At the r²SCAN level, Ba2Sr5 (C2/m) shows a bulk modulus B of 10 GPa.